* HfZr₃Ti₂N₆ in #164: PET-OMat-S (machine-learned potential) volume per atom 11.2 Å³ per atom
* Hf2AgIn in P4/mmm: DFT (LDA) volume per atom 19.1 Å³ per atom
* KAlGeO4 in I-4: RPA@r²SCAN heat of formation -2.51 eV/atom
* CaCo₂Si₂ in #139, +3% strain along [110], no Poisson relaxation: hybrid DFT (HSE06) lowest ω_opt(Γ) (< 0 if imaginary) 194.7 cm⁻¹